Calculations on Sn4Cu2Ag in R-3m with rev-vdW-DF2 yield a DOS near EF (about ±0.2 eV) of 0.408 states/eV per atom. Calculations on MnRb2H4 in I4/mmm (using the Rb2MgH4 cell parameters) with DFT (LDA) yield a DOS near EF (about ±0.2 eV) of 0.636 states/eV per atom, a spin polarization near EF of -48.12 % and a largest local magnetic moment (spin contribution) of 3.664 Bohr magnetons. Calculations on Sr2HfRuO6 in C2/m (at 10 GPa) with vdW-DF-cx yield a DOS near EF (about ±0.2 eV) of 0.274 states/eV per atom, a spin polarization near EF of -88.39 % and a largest local magnetic moment (spin contribution) of 1.323 Bohr magnetons. Calculations on tetragonal PdF2 (relaxed from the rutile structure) with DFT-HSE06 yield a DOS near EF (about ±0.2 eV) of 0.212 states/eV per atom.